Calculated properties

formula; space group; case; theory; remark; result
SrBa₃Au₄; P3m1, #156; -; HSE06; -; "c33 18.21 GPa; c44 3.89 GPa; Poisson's ratio (Voigt–Reuss–Hill average) 0.349; longitudinal sound velocity vl (polycrystalline) 2.073 km/s; polycrystalline transverse sound velocity 0.998 km/s; Debye temperature from elastic constants 97.09 K"
CsBe4Bi3; P4/mmm; -; PBEsol; -; "c33 45.61 GPa; c44 14.14 GPa; Poisson's ratio (Voigt–Reuss–Hill average) 0.329; longitudinal sound velocity vl (polycrystalline) 2.669 km/s; polycrystalline transverse sound velocity 1.348 km/s; Debye temperature from elastic constants 155.6 K"
NbTa₂SiC₄; P3m1, #156; -; r2SCAN; -; "c33 347.0 GPa; c44 66.34 GPa; Poisson's ratio (Voigt–Reuss–Hill average) 0.318; longitudinal sound velocity vl (polycrystalline) 6.269 km/s; polycrystalline transverse sound velocity 3.238 km/s; Debye temperature from elastic constants 457.4 K"
Na₂SiMoN₄; I-4, #82; -; PBEsol; -; "c33 109.8 GPa; c44 57.05 GPa; Poisson's ratio (Voigt–Reuss–Hill average) 0.259; longitudinal sound velocity vl (polycrystalline) 6.375 km/s; polycrystalline transverse sound velocity 3.639 km/s; Debye temperature from elastic constants 505.4 K"
Sr₂Cu₂MgO₂Se₂; I4/mmm, #139; -; PBEsol; -; "c33 103.9 GPa; c44 33.99 GPa; Poisson's ratio (Voigt–Reuss–Hill average) 0.266; longitudinal sound velocity vl (polycrystalline) 4.908 km/s; polycrystalline transverse sound velocity 2.772 km/s; Debye temperature from elastic constants 361.6 K"
Ba₄CaO₅; I4/m, #87; on the lattice of Sr4CaO5; r2SCAN; -; "c33 178.6 GPa; c44 30.27 GPa; Poisson's ratio (Voigt–Reuss–Hill average) 0.333; longitudinal sound velocity vl (polycrystalline) 5.329 km/s; polycrystalline transverse sound velocity 2.669 km/s; Debye temperature from elastic constants 349.4 K"
W₄Ni₃; P6/mmm, #191; -; PBEsol; -; "c33 602.8 GPa; c44 100.9 GPa; Poisson's ratio (Voigt–Reuss–Hill average) 0.373"
NbTi₄N₅; I4/mmm, #139; -; r2SCAN; -; "c33 637.2 GPa; c44 156.7 GPa; Poisson's ratio (Voigt–Reuss–Hill average) 0.241; longitudinal sound velocity vl (polycrystalline) 9.578 km/s; polycrystalline transverse sound velocity 5.593 km/s; Debye temperature from elastic constants 864.0 K"
BaIrRhP₂; I-4m2, #119; -; PBEsol; -; "c33 126.0 GPa; c44 36.12 GPa; Poisson's ratio (Voigt–Reuss–Hill average) 0.274; longitudinal sound velocity vl (polycrystalline) 4.607 km/s; polycrystalline transverse sound velocity 2.572 km/s; Debye temperature from elastic constants 318.0 K"
V5MnOs4; P4/mmm; -; PBEsol; -; "c33 438.9 GPa; c44 130.8 GPa; Poisson's ratio (Voigt–Reuss–Hill average) 0.321; longitudinal sound velocity vl (polycrystalline) 5.862 km/s; polycrystalline transverse sound velocity 3.012 km/s; Debye temperature from elastic constants 427.4 K"
YZrSbO₆; P312, #149; -; PBEsol; -; "c33 163.1 GPa; c44 78.13 GPa; Poisson's ratio (Voigt–Reuss–Hill average) 0.301; longitudinal sound velocity vl (polycrystalline) 6.599 km/s; polycrystalline transverse sound velocity 3.520 km/s; Debye temperature from elastic constants 495.0 K"
Lu₂GeSe; R-3m, #166; -; r2SCAN; -; "c33 132.2 GPa; c44 61.34 GPa; Poisson's ratio (Voigt–Reuss–Hill average) 0.215; longitudinal sound velocity vl (polycrystalline) 3.964 km/s; polycrystalline transverse sound velocity 2.388 km/s; Debye temperature from elastic constants 275.2 K"
Cu₂AuTe₆; P-31m, #162; -; PBEsol; -; "c33 109.7 GPa; c44 39.50 GPa; Poisson's ratio (Voigt–Reuss–Hill average) 0.315; longitudinal sound velocity vl (polycrystalline) 3.760 km/s; polycrystalline transverse sound velocity 1.953 km/s; Debye temperature from elastic constants 226.7 K"
NbWMoSe₆; P3m1, #156; -; rVV10; -; "c33 53.13 GPa; c44 13.94 GPa; Poisson's ratio (Voigt–Reuss–Hill average) 0.254"
Ag₂IrBr₆; R-3, #148; -; r2SCAN+D3(BJ); -; "c33 24.25 GPa; c44 6.28 GPa; Poisson's ratio (Voigt–Reuss–Hill average) 0.339"
CsKNaP; P-3m1, #164; -; r2SCAN; -; "c33 9.82 GPa; c44 9.62 GPa; Poisson's ratio (Voigt–Reuss–Hill average) 0.217; longitudinal sound velocity vl (polycrystalline) 2.966 km/s; polycrystalline transverse sound velocity 1.783 km/s; Debye temperature from elastic constants 179.5 K"
NbPt; P4/nmm, #129; on the lattice of NbCu; PBEsol; -; "c33 572.6 GPa; c44 147.4 GPa; Poisson's ratio (Voigt–Reuss–Hill average) 0.396"
Lu₃RuGa₂Zn₃; P-62m, #189; -; PBEsol; doubtful; "c33 115.8 GPa; Poisson's ratio (Voigt–Reuss–Hill average) 0.321; polycrystalline transverse sound velocity 1.962 km/s; Debye temperature from elastic constants 249.0 K"
SiP (silicon phosphide); R-3m, #166; -; rev-vdW-DF2; -; "c33 39.89 GPa; c44 15.74 GPa; Poisson's ratio (Voigt–Reuss–Hill average) 0.192"
SrMgAuSi₂; I-4m2, #119; -; r2SCAN; -; "c33 155.6 GPa; c44 62.42 GPa; Poisson's ratio (Voigt–Reuss–Hill average) 0.215; longitudinal sound velocity vl (polycrystalline) 4.955 km/s; polycrystalline transverse sound velocity 2.987 km/s; Debye temperature from elastic constants 359.6 K"
RuCuCo₂Al₄; I4/mmm, #139; -; r2SCAN; -; "c33 250.6 GPa; c44 137.9 GPa; Poisson's ratio (Voigt–Reuss–Hill average) 0.250; longitudinal sound velocity vl (polycrystalline) 7.110 km/s; polycrystalline transverse sound velocity 4.103 km/s; Debye temperature from elastic constants 589.5 K"
LaYSbBi; R3m; -; HSE06; -; "c33 86.72 GPa; c44 46.84 GPa; Poisson's ratio (Voigt–Reuss–Hill average) 0.253; longitudinal sound velocity vl (polycrystalline) 3.812 km/s; polycrystalline transverse sound velocity 2.192 km/s; Debye temperature from elastic constants 225.9 K"
HfSnS₄; P-3m1, #164; on the lattice of HfTiS4; rVV10; -; "c33 69.44 GPa; c44 14.39 GPa; Poisson's ratio (Voigt–Reuss–Hill average) 0.283"
CaCo₂Sn₂; I4/mmm, #139; -; PBEsol; -; "c33 140.1 GPa; c44 33.96 GPa; Poisson's ratio (Voigt–Reuss–Hill average) 0.322; longitudinal sound velocity vl (polycrystalline) 4.445 km/s; polycrystalline transverse sound velocity 2.276 km/s; Debye temperature from elastic constants 283.0 K"